First-principles data

At the HSE06 on r2SCAN geometries level, a Ga atom (bonded to 4 O; 3.41 Å from the defect) at interstitial H (charge +1; as a hydroxyl; nearest metals Zn at 2.5 Å, Ga at 2.7 Å, In at 2.8 Å, Zn at 2.9 Å and Zn at 3.0 Å) in low-density amorphous InGaZnO$_4$ (5.53 g/cm³) (remark: such values missed their lab check; a learned potential made the glass) shows a quadrupole coupling C_Q of ⁷¹Ga of -29.4 MHz.
At the RPBE on rescaled rev-vdW-DF2 geometries level, the RhAl(110) slab with one S atom substituted at the Rh site 0.2 Å below its Al/Rh-terminated surface (S moves off-site on relaxation) (remark: the same calculation in rev-vdW-DF2 missed its lab check on pure metals; metastable, as the impurity lies lower away from the site) shows a substitution energy (S taken from gaseous H2S minus H2, Rh returned to solid Rh) of 0.75 eV and a segregation energy (from the like site 4.3 Å deep, negative if this site is favored) of -3.37 eV.
According to r2SCAN + a Boltzmann size-effect model, ReAl$_6$ in Cmcm, no. 63 ((111) surface orientation, [1-10] transport direction, no grain boundaries, purely diffuse surface scattering) (remark: not checked against measurements; its bulk resistivity comes from a calculation that missed its lab check) has a square-wire resistivity at 295 K (5 nm wide) of 157 μΩ cm, a square-wire resistivity at 295 K (10 nm wide) of 109 μΩ cm and a square-wire resistivity at 295 K (20 nm wide) of 86.1 μΩ cm.
According to transition-state theory on optB88-vdW//r2SCAN+rVV10, the reaction HfCp(NMe2)3 → Hf(C5H5)(NMe2)2* + NMe2* (HfCp(NMe2)3 = (cyclopentadienyl)tris(dimethylamido)hafnium) at a full inhibitor layer of 1-hexyne (bound by BuCCH → C6H9* + ½ H2; 5.4 per nm²) on pristine W(110) (10 Pa gas pressure, 1.48 nm² cell) (remark: not checked against measurements; from a constrained structure, not a true saddle; with estimated vibrations) has a log10 of the rate constant of the reaction from the adsorbed state in s⁻¹ (250 °C) of -86.3.
According to rev-vdW-DF2 on r2SCAN+rVV10 geometries, the reaction Si-Si + NH3 → Si-NH2 + H-Si of one molecule with one Si-Si bond in hydrogenated amorphous silicon carbide (SiC:H) with 42% H (modelled as Si40C44H60) (at one 2.31 Å bond picked as typical, with the attacked Si bonded to 1 H, 2 C and 1 Si, and the leaving Si to 2 C and 2 Si at angles of 103°, 113° and 114° to the bond) (remark: the same calculation in r2SCAN+rVV10 missed its lab check on reaction energies; the glass is a bond-switching model) has a reaction energy (from the free gas and the empty glass, negative if favourable) of 1.07 eV.
At the DD-r2SCAN level, a vacancy of O next to a vacancy of Sc in cubic Sc2O3 in Ia-3 (in its lowest form at each charge) (remark: not checked against measurements) shows a relaxation volume (charge -1, Fermi level at the valence band top) of 5.2 Å³, a relaxation volume (charge -1, Fermi level at the conduction band bottom) of 3.9 Å³, a slope of the formation energy with tensile biaxial strain in the (001) plane (charge -1, Fermi level at the valence band top, minimum over orientations) of -95 meV/%, a slope of the formation energy with tensile biaxial strain in the (001) plane (charge -1, Fermi level at the valence band top, maximum over orientations) of -57 meV/%, a slope of the formation energy with tensile strain under uniaxial stress along [110] (charge -1, Fermi level at the valence band top, minimum over orientations) of -73 meV/% and a slope of the formation energy with tensile strain under uniaxial stress along [110] (charge -1, Fermi level at the valence band top, maximum over orientations) of 30 meV/%.
According to one-shot HSE06 on r2SCAN+rVV10 orbitals and geometries, a free-standing (100) film of 6 cation layers cut from monoclinic (P21/c) HfO2 (with 1 NH3 taken up on each face per 27 Å² cell) (remark: not checked against measurements; sensitive to the arrangement of H; the k-mesh can miss a band edge) has an electron affinity (from the bulk band edge, mean of both faces) of 0.83 eV.
At the r2SCAN + T-matrix and Boltzmann transport level, an interstitial Co atom (Co$_{\mathrm{i}}$) in cubic diamond (C) (defects of charge -1 at 1×10²⁰ cm⁻³, 300 K, single-mode relaxation time approximation, no scattering by free electrons or holes) (remark: this method missed its lab check on dopants that give free carriers) shows a phonon frequency (below which 50% of the heat is carried) of 4.6 THz and a phonon mean free path (below which 50% of the heat is carried) of 610 nm.